| crystal | system | method | aluminum-27 nuclear quadrupole coupling eQV_zz/h [MHz] | integrated spin magnetization in the atom's Voronoi volume [electrons] |
|---|---|---|---|---|
| 2H-AlN | Li substitutional on Al complexed with a Ti substitutional on Al, charge -2, spin 1/2, about Cs symmetry, nucleus: Al with 4 N at 1.86 to 1.92 Å, 3.26 Å from the atom with the most spin, mean of 2 alike | PBEsol on HSE06 geometries | -3.68 | 0.009 |